Simulation summary

1. Ru₂CoNiAl₄ (#123): HSE06 hybrid DFT density of electronic states g(E) within roughly 0.4 eV on either side of the Fermi level 0.178 states/eV per atom
2. Ag₃In₇Sn₂ (#156): N12 density of electronic states g(E) within roughly 0.4 eV on either side of the Fermi level 0.389 states/eV per atom
3. CaLa5S8 (I-4): mBEEF density of electronic states g(E) within roughly 0.4 eV on either side of the Fermi level 0.588 states/eV per atom
4. TaIrCoAl (P4mm): GGA-PBEsol density of electronic states g(E) within roughly 0.4 eV on either side of the Fermi level 0.632 states/eV per atom
5. Sr₄YSe₅ (#87): rev-vdW-DF2 density of electronic states g(E) within roughly 0.4 eV on either side of the Fermi level 0.275 states/eV per atom
6. ScZr4 (C2/m), Nb substituting for Zr, 1 in 24: r2SCAN meta-GGA density of electronic states g(E) within roughly 0.4 eV on either side of the Fermi level 1.378 states/eV per atom
7. Ca2BiAs (P4/mmm), neutral Bi interstitial, 32-atom cell: r2SCAN meta-GGA density of electronic states g(E) within roughly 0.4 eV on either side of the Fermi level 0.436 states/eV per atom
8. Nb₄NiAs (#124), Ti replacing Nb, substitution level 1/16: HSE06 hybrid DFT density of electronic states g(E) within roughly 0.4 eV on either side of the Fermi level 0.580 states/eV per atom